Computed values

Q: What does r2SCAN give for La2TaPt4Ge3 [P-4m2]?
A: The field gradient Vzz (La) is -3.82 ×10²¹ V/m².